Computed values

With r2SCAN+rVV10, we obtain for a surface Hf atom (bonded to 6 O, and to O of the adsorbate; 1.8 Å below the adsorbate-free surface's top heavy atom) beside intact adsorbed BuOH on hydroxylated monoclinic HfO2(-111), with 2.3 terminal OH and 2.3 bridging OH per nm² (coverage 0.76 per nm²) a shortest bond length Hf-O of 2.06 Å, a longest bond length Hf-O of 2.26 Å and a bond length Hf-O (to the adsorbate) of 2.26 Å.